Computed values

crystal, space group, system, theory, remark, result
CuAuH2Se2, P2/c, -, r2SCAN+D4, without LO-TO splitting, maximum zone-center phonon frequency (no LO-TO splitting) 1894 cm⁻¹
(NO2)NO2Cl2F4, "Pm, No. 6", -, r2SCAN+D4, -, average volume per atom 16.5 A^3/atom
RbMgBO3, "P213, No. 198", -, "a calculation of effective masses (r2SCAN on HSE06's structure, without spin-orbit coupling)", -, smallest principal effective mass of holes 6.19 m0; effective hole mass m_h* along the direction of largest mass 6.19 m0; splitting between the top two valence bands at the VBM 0.17 eV; minimum CB to CB+1 separation ΔE_min around the CBM 1.66 eV; smallest separation ΔE_min to the next band for near-edge hole states 0.00 eV; magnitude of the exchange splitting of the conduction band edge 0.00 eV
Li3VF6, C2/m, -, r2SCAN+U, -, ρ_calc 2.98 g/cm³; energy above the convex hull of competing phases 33 meV per atom
Sc2Mo3Sn4, "Immm, No. 71", "wavelength: 250, thickness: 10", r2SCAN, -, "lowest of the three principal plasma energies 0.84 eV; plasma frequency anisotropy ω_p,mid/ω_p,max along the principal axes 0.93"
Hf7Zn, "Cmm2, No. 35", -, r2SCAN, -, net magnetic moment μ 0.00 μB per atom
Na4Si5O12, "Ima2, No. 46", -, r2SCAN+rVV10, without LO-TO splitting, maximum zone-center phonon frequency (no LO-TO splitting) 1250 cm⁻¹
NaAgSe, "Cmcm, No. 63", -, HSE06, -, theoretical smallest direct gap 2.80 eV; ρ_calc 4.88 g/cm³
RhPd4InSe, "P4/mmm, No. 123", -, PBEsol, -, ρ_calc 10.78 g/cm³; N(E_F) 0.27 per eV per atom
BaHf2GeS6, "Pmc21, No. 26", -, r2SCAN, -, electronic part of the relative permittivity (ε_el) 6.53; frequency of the lowest Γ-point optical mode 31 cm⁻¹; highest Γ-point phonon frequency including LO–TO splitting 352 cm⁻¹; mean polar phonon frequency 116 cm⁻¹
Co2O3, R-3c, -, HSE06, -, theoretical smallest direct gap 3.74 eV
Na2CuP, "Cmcm, No. 63", -, "r2SCAN, of the electrons alone, at long wavelengths", -, refractive index anisotropy (Δn) 1.159; refractive index n 2.990